First-principles data

When trigonal OsF6 in P-31m is calculated with r2SCAN, the density of states N(E) averaged over approximately E_F ± 0.2 eV is 0.870 states/eV per atom, the degree of spin polarisation around E_F is 100 % and the largest local magnetic moment (spin contribution) is 1.511 Bohr magnetons.

When trigonal VTa2S2Se4 in P3m1 is calculated with r2SCAN+rVV10 (remark: doubtful: the cells may be in different spin or electronic states, so their differences needn't come from the stated change), the density of states N(E) averaged over approximately E_F ± 0.2 eV is 0.569 states/eV per atom and the degree of spin polarisation around E_F is 10.90 %.

When monoclinic W2TaZrC4 in C2/m (4.5 GPa) is calculated with LDA, the density of states N(E) averaged over approximately E_F ± 0.2 eV is 0.242 states/eV per atom.

When hexagonal Cu6MnMo in P-6m2 (using the MoMnCo6 cell parameters) is calculated with r2SCAN, the density of states N(E) averaged over approximately E_F ± 0.2 eV is 0.566 states/eV per atom, the degree of spin polarisation around E_F is -26.02 % and the largest local magnetic moment (spin contribution) is 3.923 Bohr magnetons.